Calculated properties

Compound & Space group & Functional & ΔH$_{mix}$ relative to Cd$_{3}$HgZn$_{2}$Te$_{6}$ (Cm) and Cd$_{3}$HgZn$_{2}$Se$_{6}$ (Cm) [meV/atom] \\
\hline
Cd3HgZn2TeSe5 & Cm & optPBE-vdW & 6.096 \\